Computed values

PW91 predicts that Sb substituting for Se (site 1 of 3) in Mg4SSe3 in R3m (1 in 12) (remark: doubtful: it includes the strain energy of another functional's geometry) has a ΔE_sub of 3.4 eV.